Computed values

At the HSE06 hybrid DFT level, a Si vacancy near the interface of SiO2 on Si(001) under 1.5% biaxial tension (7.6 Å deep on the Si side of interface 1, 4 Si bonds at the site) (remark: one site in one model; this method missed its lab check) shows an A_iso(29Si) of the atom with the highest spin population, q = -1 of -286.9 MHz.